Computed values

* intermetallic FePt₄Pd (#123), (110) surface, 3.9 Å film: vdW-DF2 (remark: doubtful: it includes the strain energy of another functional's geometry) surface energy 1.4 J/m²
* Ba₄PbSeI₂ (#10), Cl substituting for I (site 1 of 2), 1 in 8: r²SCAN cell parameter a 8.538 Å, lattice parameter b 4.979 Å, length of lattice vector c 8.755 Å, average nearest-neighbor distance at the 6-coordinate dopant site 3.617 Å, lattice volume change on a per-atom basis -1.214 %
* silver aluminium diselenide (#166), (112̄0) surface, 7.4 Å film: SCAN valence band maximum below the vacuum level 6.2 eV
* MgAg2GeTe4 (I-42m): GGA-PBEsol V/N 31 Å^3/atom